Calculated properties

compound & functional & closest C(ads)–Hf(surf) contact [angstrom] & longest C–C bond in the adsorbed species [angstrom] \\
\hline
Cp adsorbed on Si-terminated HfSi(210) (axes b < c < a) & rev-vdW-DF2 & 2.49 & 1.43 \\